Simulation summary

| Formula | Space group | System | Theory | Remark | Result |
|---|---|---|---|---|---|
| InMn8Nb3 | No. 156 | Ta on the Nb site (Ta_{Nb}) (next to 1 In, 12 Mn and 3 Nb), substituted fraction x = 1/9 | DFT (PBEsol) | doubtful | M_tot per cell 1.894 Bohr magnetons |
| FeB4 | Pnnm | - | optB88-vdW | - | DOS near EF (about ±0.4 eV) 0.354 states/eV per atom |
| Cu2TiZrSi4 | No. 99 | neutral vacant Ti site (Va_{Ti}), 32-atom simulation cell | DFT-LDA | - | DOS near EF (about ±0.4 eV) 0.419 states/eV per atom |
| Cu2Pt2Co | No. 166 | (10-11)-oriented surface, 9.2 Å thin film | r2SCAN meta-GGA | - | work function Φ 4.96 eV |
| Cs2Rb2OAt2 | I4/mmm | - | TASK | - | computed VBM–CBM gap 3.19 eV |
| BiF3 | Cmcm | (100) surface, 9.5 Å film | HSE06 hybrid DFT | - | computed lowest direct band-gap energy E_dir 6.092 eV |
| copper indium telluride | No. 31 | (100)-oriented surface, 8.8 Å thin film | r2SCAN meta-GGA | - | valence band maximum below the vacuum level 4.79 eV |
| GaInAs2 | No. 21 | neutral In antisite on the As site (In_{As}) (site 2 of 2), 24-atom simulation cell | WC | - | computed gap between the highest occupied and lowest unoccupied levels 0.000 eV |